First-principles data

| Formula | Case | Theory | Result |
|---|---|---|---|
| the transition state of the gas-phase silylation Rh(hfac)(CO)2 + SiH2Cl2 → Rh(SiHCl2)(CO)2 + Hhfac | singlet path, step 1 of 2; Hhfac: hexafluoroacetylacetone (enol), hfac: hexafluoroacetylacetonate | ωB97X-D3(BJ) | H–O distance (bond formed in the reaction) 2.60 Å; MBO of the H–O bond that forms in the reaction 0.00 |
| reactant complex of the gas-phase reaction MoCp2 + Si(OH)(OSiH3)3 → MoH(OSi(OSiH3)3)Cp2 | triplet; second reactant: a molecular model of a lone silanol; surface modeled: silica | ωB97X-D3(BJ) | r(H–O) of the scissile bond 0.97 Å; Mayer bond order of the H–O bond broken in the reaction 0.87; Mo–H distance (bond formed in the reaction) 2.66 Å; MBO of the Mo–H bond that forms in the reaction 0.06; Mo–O distance (bond formed in the reaction) 3.59 Å; MBO of the Mo–O bond that forms in the reaction 0.00 |